r2SCAN with HSE06 band edges run on GaAlF6 [R-3, #148], F_i finished: zero phonon line (electron capture at charge 0) = 4.70 eV, relaxation energy (electron capture at charge 0) = 3.09 eV, emission peak if radiative (electron capture at charge 0) = 1.61 eV, emission width at 300 K (electron capture at charge 0) = 1.05 eV
r2SCAN with HSE06 band edges run on KPO3 [P21/c], Ba on K's site, site 4e at 0.31 0.74 0.9, in the growth that favours it most finished: formation energy with Fermi level in mid gap = 0.13 eV
r2SCAN with HSE06 band edges run on BaCu4S3 [Cmcm, #63], Pm_Cu, site 8f at 0 0.09 0.52 (remark: further charges may be stable; The perfect crystal gains by a distortion that a defect or a carrier set off in another calculation, so it is probably unstable at 0 K, and these numbers are for the undistorted form; 4f levels left out) finished: transition level above valence band (+2/+1) = 0.84 eV, transition level below conduction band (+2/+1) = 0.04 eV, transition level above valence band (+1/0) = 0.87 eV, transition level below conduction band (+1/0) = 0.01 eV
r²SCAN run on Au3SnP7 [P21/m, #11], (001) face, 3 Au termination above 3 P finished: outer atoms move out from slab middle (Au) = -0.42 Å